Calculated properties

Calculations on the band of the Si-O stretch of OH bonded to Si (mixed with the bend of OH bonded to Si; motion of the slab's own bonds; the higher in wavenumber of 2 such; 2 modes per cell) at the reacting site after the step O-H* + SiMe3(OMe) → O-SiMe2(OMe)* + CH4 on α-cristobalite SiO2(101) with 4.9 single silanols per nm² (1.6 nm² cell) with DFT-PBEsol (remark: not checked against measurements; the product may have lower forms; rough, from few k-points) yield an IR band intensity per simulation cell (sum over both field directions parallel to the surface) of 130 km/mol.

With r2SCAN molecular dynamics, we obtain for one impact of a neutral 25 eV Ar atom on bare (0001) surface of β-Si3N4 in a reconstructed form (0° incidence, targeted 0.1 Å from the highest atom, which is N, passing 0.10 Å from N level with the top and 1.47 Å from Si 0.6 Å under the top, 0 K slab, z positive into the surface from the host's highest atom) (remark: one trajectory, not a mean) a projectile kinetic energy at 1.2 fs of 25.00 eV, a projectile kinetic energy at 7.1 fs of 24.77 eV, a projectile kinetic energy at 13.1 fs of 22.86 eV, a projectile kinetic energy at 19.7 fs of 14.59 eV, a projectile kinetic energy at 23 fs of 9.52 eV and a projectile kinetic energy at 31.3 fs of 2.43 eV.

With rev-vdW-DF2, we obtain for adsorbed NH3 on Si-terminated TaSi2(10-12) carrying 7.9 pre-adsorbed N per nm² (surface cell area 1.53 nm²) (remark: this method missed its lab check on clean surfaces; the surface itself rearranges; the search may have missed a lower arrangement of the layer; may include a further rebuilding of the surface) an adsorption energy, with more negative values meaning stronger binding of -1.51 eV and a change in adsorbate binding energy from the clean surface (positive = weakened, negative = strengthened) of -0.63 eV.

Calculations on a single Sb adatom on bare GaN(10-10) with rev-vdW-DF2 (remark: the same calculation in r2SCAN+rVV10 missed its lab check on barriers) yield a minimum activation energy for surface diffusion by hopping of 0.799 eV and an activation energy for adatom hopping in the second easiest direction of 1.586 eV.

Calculations on a 2-atom Al cluster on the bare RuO2(110) surface (lowest-energy isomer identified, without surface reaction) with RPBE (remark: the same calculation in r2SCAN+rVV10 missed its lab check; rests on an intact structure that is metastable against reacting with the surface; the slab's magnetism may be an artefact) yield a binding energy per atom relative to isolated adatoms (positive = bound) of 0.37 eV, an energy to remove one atom from the cluster as an isolated adatom of 0.74 eV, a formation energy per atom relative to the bulk metal of -1.13 eV and a per-atom atomisation energy of the adsorbed cluster into gas-phase atoms, leaving the clean slab of 4.28 eV.

Calculations on an O atom (bonded to 2 In and 1 Ga; 3.72 Å from the defect) at an O vacancy (charge 0; the missing O was bonded to 4 In; nearest metals In at 1.8 Å, In at 2.0 Å, In at 2.4 Å, In at 2.7 Å and In at 3.6 Å) in amorphous In-Ga-Zn-O (In:Ga:Zn = 4:1:1) with LAK on r2SCAN geometries (remark: such values missed their lab check; a learned potential made the glass; it may ionize in a larger cell) yield a nuclear quadrupole coupling constant C_Q of ¹⁷O of 5.21 MHz.

Calculations on an ordered monolayer of the alcohol C10H5F17O (R-OH → RO* + H*, R = 1H,1H,2H,2H-perfluorodecyl, H* on a surface anion) on bare α-Al2O3(1-102) (3.08 molecules per nm², 3 per cell) with rev-vdW-DF2 (remark: this kind of calculation missed its lab check; such tilts were far too large) yield an average cant angle of the tails, measured from the surface normal of 43 degrees.

Calculations on W impurity in orthorhombic iridium monosilicide (IrSi) [Pnma, orthorhombic] (rich limits from the elemental reference phases or the onset of spontaneous vacancy formation, neglecting secondary compound phases) with optB86b-vdW on r2SCAN geometries (remark: the same calculation in r2SCAN missed its lab check; this route is in doubt) yield an equilibrium activation energy for diffusion by the Ir vacancy mechanism, relative to its most stable site (Ir-rich limit) of 5.29 eV and an equilibrium activation energy for diffusion by the Ir vacancy mechanism, relative to its most stable site (Si-rich limit) of 3.38 eV.

Calculations on the second transition state in the aqueous oxidation of the Si-H bond of Si-H on the dimer of a nine-atom cage cut from Si(100) and capped with H (a cluster model of silicon) by H2O2 with NH3 (3 further explicit waters, etchant at 1 mol/L, its parts already together, multistep oxidation; at this point: H-O forms, Si-H breaks and O-O breaks) with B3LYP-D4/C-PCM yield a length of the Si–H bond to the leaving group of 1.579 angstrom and a modulus of the imaginary frequency ω_i of 645 1/cm.

With r2SCAN+rVV10 on rescaled rev-vdW-DF2 geometries, we obtain for outward diffusion of C at the Al-terminated Al3Ta(110) surface (1.4 C atoms/nm², from its most stable site 2.15 to 5 Å deep to that up to 2.15 Å deep) (remark: not checked against measurements; a whole plane shifted sideways, so it may depend on the slab's size; a lower route may have been missed) an overall barrier height excluding zero-point energy of 2.32 eV.

With DFT (LDA), we obtain for BaTiO3 (perovskite, 8 f.u. cell, 2 Nd in place of Ba, 2 Al in place of Ti) (one special quasirandom structure, relaxed to σ = 0, space group Cm, pseudocubic a ≤ b ≤ c, single-domain, T = 0 K, constant strain) (remark: the same calculation in r2SCAN+rVV10 missed its lab check; a very soft mode makes the permittivity uncertain along one axis; the cell is polar, so this may be a frozen ferroelectric's response) an orientationally averaged static dielectric constant of 224, a static relative permittivity along the a axis of 510, a static dielectric constant along b of 81.0 and a static dielectric tensor component ε_cc of 81.0.

With PBEsol on rescaled r2SCAN geometries, we obtain for the bound B–vacancy pair, with the vacancy on the P site, in hexagonal molybdenum monophosphide (MoP) [P-6m2, hexagonal] (remark: not checked against measurements) a log10 of the vacancy-to-host-atom ratio at which half of the boron is trapped at 100 °C of -58.3, a log10 of the vacancy-to-host-atom ratio at which half of the boron is trapped at 400 °C of -32.5 and a log10 of the vacancy-to-host-atom ratio at which half of the boron is trapped at 800 °C of -20.6.

With DFT-PBEsol, we obtain for wurtzite AlN with 8.33% Sr and 8.33% Hf on the cation sublattice (unstressed, one Al40Sr4Hf4N48 SQS, uniform polarity inversion across the flat-layer hexagonal state) (remark: not checked against measurements) a ferroelectric switching barrier of 216.9 meV per formula unit, a ΔE between final and initial polarization states, E_final − E_initial, with dopants kept on their original sites of 23.5 meV per formula unit and a spontaneous polarization P_s (half the switched charge along c) of 122.4 μC/cm2.

Calculations on interstitial Al in zinc-blende BP [F-43m] (charge +2, 1 unpaired electron, no free-carrier scattering, 1e20 defects/cm³) with HSE06 (partly with r2SCAN force constants) + T-matrix and Boltzmann transport (remark: the same calculation in r2SCAN missed its lab check on dopants that give free carriers; leaves out scattering by the defect's spin or reorientation; from a small supercell, whose images affect the defect strongly; the force constants are rough) yield an avg. phonon-defect relaxation rate 1/τ_def (f = 1.5 THz) of 0.054 ns⁻¹, an avg. phonon-defect relaxation rate 1/τ_def (f = 2 THz) of 0.18 ns⁻¹, an avg. phonon-defect relaxation rate 1/τ_def (f = 3 THz) of 1.1 ns⁻¹, an avg. phonon-defect relaxation rate 1/τ_def (f = 4 THz) of 4.7 ns⁻¹, an avg. phonon-defect relaxation rate 1/τ_def (f = 6 THz) of 67 ns⁻¹ and an avg. phonon-defect relaxation rate 1/τ_def (f = 8 THz) of 130 ns⁻¹.

Calculations on monolayer CdCl2 on monolayer GaSe in antiparallel AbbA BaC stacking (stacking listed bottom to top, anions in uppercase, layers strained to a common in-plane lattice constant) with HSE06-D3(BJ) on r2SCAN+rVV10 geometries (remark: not checked against measurements) yield a potential step (top vacuum minus bottom vacuum) of 50.2 mV.

Calculations on AlF on Ir(100) (surface cell area 1.19 nm²) with rev-vdW-DF2 (remark: not checked against measurements; lies above a mixture of thinner and denser layers in rev-vdW-DF2) yield a ΔE_ads per adsorbate (mean, 5.0 nm^-2, negative = exothermic) of -4.17 eV.

With PBEsol ΔSCF on r2SCAN+rVV10 geometries, we obtain for a surface Si atom (bonded to Cl, Si and 2 Ge, and to N of the adsorbate; 1.7 Å below the adsorbate-free surface's top heavy atom) beside intact adsorbed Hf(NMe2)4 on Si0.5Ge0.5(100)-(2×1), with one Cl on each dimer atom (coverage 0.82 per nm²) (remark: its lab check passed, but had no case like this; one random arrangement of the alloy; at best metastable, as a reacted form is lower; less sure, as electrons probably drifted into a level that the hole pulls down) a BE(Si 2p3/2) relative to E_vac of the surface prior to adsorption (single-line experimental calibration) of 106.41 eV and a binding energy offset of the silicon 2p3/2 photoemission peak from the substrate's own peak of 1.05 eV.

Calculations on interstitially incorporated In in amorphous La2Si2O7 (in charge state +1, mean value across supercells) with r2SCAN+rVV10 on r2SCAN geometries (remark: not checked against measurements; a learned potential made the glass; a lower path may be missing) yield a migration barrier over 10 Å from the lowest-energy site of 2.60 eV.

With r2SCAN with a full core hole, we obtain for an O atom (neighbours Zn at 1.95 Å (which has 4 O), Zn at 1.97 Å (4 O), In at 2.14 Å (5 O), In at 2.28 Å (4 O); 3.15 Å from the defect) at an O vacancy (charge 0; the missing O was bonded to 3 In and 1 Zn; nearest metals In at 2.0 Å, Zn at 2.4 Å, In at 2.5 Å, In at 2.5 Å and In at 3.0 Å) in amorphous In-Ga-Zn-O (In:Ga:Zn = 1:3:6) (broadened by 1 eV, energy scale aligned to the experimental peak of ZnO) (remark: such values missed their lab check; a learned potential made the glass; it may ionize in a larger cell) a photon energy at which the O K-edge absorption cross section first reaches 0.25 Mb of 531.07 eV, an O K-edge XAS centroid (528–548 eV) of 538.16 eV, an O K-edge XAS peak position (1st of 3 peaks) of 533.7 eV, an energy position of oxygen K-edge XANES peak 2 of 3 of 537.3 eV and a position of the 3rd of 3 oxygen K-edge X-ray absorption peaks of 546.6 eV.

With DFT-PBEsol, we obtain for Hf0.5Zr0.5O2:(Al,P) in the polar Pca2₁ phase, on 6.25% and 6.25% of cation sites respectively (0 GPa, Hf14Zr14Al2P2O64 quasirandom supercell, single configuration) (remark: not checked against measurements) a calculated VBM–CBM gap (counting any defect levels) of 3.80 eV.

Calculations on the reaction Ge-Se + H2O → Ge-OH + H-Se of one molecule with one Ge-Se bond in amorphous-phase GeSe (at one 2.37 Å bond picked as typical, with the attacked Ge bonded to 2 Se and 2 Ge, and the leaving Se to 2 Ge at an angle of 107° to the bond, in the product) with r2SCAN+rVV10 (remark: a learned potential made the glass) yield a Bader charge on the attacked Ge atom of 0.85 e, a Bader charge on the leaving Se atom of -0.26 e, a Bader charge of the oxygen from the molecule of -1.24 e and an AIM charge on the hydrogen atom being transferred of -0.07 e.

With PBEsol on rescaled r2SCAN geometries, we obtain for the bound B–vacancy pair, with the vacancy on the V site, in trigonal divanadium nitride (V2N) [P-31m, trigonal] (1-fold N-coordinated B, relative to the defect-free host, chemical potentials of α-rhombohedral B and pure V) (remark: not checked against measurements) a solution energy E_sol excluding zero-point energy of 3.17 eV.

Calculations on the gas-phase ion-pair formation e⁻ + Ge(hmds)(OH) → Ge(hmds)⁺ + OH⁻ + e⁻ (hmds: bis(trimethylsilyl)amido) with r2SCAN-D4//ωB97X-D3(BJ) (remark: not checked against measurements) yield a thermodynamic threshold energy at 0 K of 8.39 eV.

Calculations on SiH3Cl at Si-terminated MoSi2(112) (tetragonal polymorph) precovered by 2.4 (CH3)3CN per nm² (surface cell area 1.65 nm²) with r2SCAN+rVV10//rev-vdW-DF2 (remark: the same calculation in rev-vdW-DF2 missed its lab check on clean surfaces; the clean surface's cell may differ in width) yield a change in adsorbate binding energy from the clean surface (positive = weakened, negative = strengthened) of 0.01 eV.

Calculations on an O atom (bonded to 2 Ga and 2 Zn; 2.26 Å from the defect) at an O vacancy holding two H (charge 0; as two H on metals; the missing O was bonded to 2 Ga and 2 Zn; nearest metals Zn at 1.9 Å, Ga at 2.0 Å, Ga at 2.1 Å, Zn at 2.4 Å and Zn at 3.4 Å) in amorphous In-Ga-Zn oxide (In:Ga:Zn = 1:3:2) with HSE06 on r2SCAN geometries (remark: such values missed their lab check; a learned potential made the glass) yield a nuclear quadrupole coupling constant C_Q of ¹⁷O of 3.73 MHz.

With ωB97X-D3(BJ), we obtain for an intermediate of the gas-phase reaction Mo(N(CH3)2)4 + Si(NH2)4 → Mo(N(CH3)2)3(NH2) + Si(NH2)3(N(CH3)2) (singlet, with both the old and the new bonds; second reactant: a molecular model of an amino group; surface modeled: silicon nitride) (remark: spin-contaminated) a S − S(separated reactants) at 298 K and 1 bar of -215.2 J/(mol K), an additional inter-reactant Mo–N bond distance of 2.38 angstrom, an order of the additional molybdenum-nitrogen bond between the two reacting species from Mayer analysis of 0.34, a sum of Hirshfeld atomic charges Σq over the fragment from reactant 1 of 0.00 e and a magnitude of the net spin population on the first reactant's atoms of 0.01.

With r2SCAN+rVV10 with HSE06 band edges, we obtain for interstitial As in galena (PbS) [Fm-3m] (remark: a lower state may be missing; spin-orbit coupling matters here, and is left out; this method missed its lab check) a (+1/-1) charge transition level above the VBM of 0.42 eV and a (+1/-1) charge transition level below the CBM of 0.38 eV.

With rev-vdW-DF2, we obtain for the band of the Ge-H stretch of GeH bonded to three Si (one mode per cell) at the reacting site after the step SnH4(g) → SnH3* + H* (at neighbouring atoms of two dimers in one row (bare Ge and bare Ge)) on clean Si(001)-2×1 (2.4 nm² cell) (remark: the product may have lower forms) a harm. freq. of 1956 1/cm.

Calculations on interstitially incorporated La in amorphous In2O3 (E_F at midgap) with DFT-r2SCAN (remark: not checked against measurements; a learned potential made the glass) yield a preferred charge state of 3 e.

Calculations on the removal of one surface atom as TiCl4(g) on surface obtained by adsorbing 10.9 HCl per nm² on the bare (001) face of anatase TiO2 (1.28 nm² surface cell) with RPBE//r2SCAN+rVV10 (remark: not checked against measurements; a rebuilt layer, which a real surface needn't reach; an upper bound; the starting surface has a lower form) yield a removal energy at the easiest site found, with any ligands taken from the surface of -0.27 eV.

Calculations on an extra Ga atom in amorphous TiB2 (relaxed from the largest voids, mean over sites) with PBEsol on r2SCAN geometries (remark: the same calculation in r2SCAN missed its lab check; a learned potential made the glass; other atoms move most in some hops; the glass settled further at some sites; single hops understate the barrier to diffusion) yield an energy barrier of the most facile single hop of 1.65 eV.

Calculations on gaseous Rh(PF3)2 (name: bis(trifluorophosphine)rhodium) with G0W0@ωB97X-D3(BJ)//ωB97X-D3(BJ) (remark: not checked against measurements) yield a binding energy of occupied level 7, counted from the highest, with levels of like energy grouped of 10.5 eV, a binding energy of occupied level 8, counted from the highest, with levels of like energy grouped of 13.2 eV, a binding energy of occupied level 9, counted from the highest, with levels of like energy grouped of 13.7 eV, a binding energy of occupied level 10, counted from the highest, with levels of like energy grouped of 13.8 eV, a binding energy of occupied level 11, counted from the highest, with levels of like energy grouped of 15.7 eV and a binding energy of occupied level 12, counted from the highest, with levels of like energy grouped of 16.1 eV.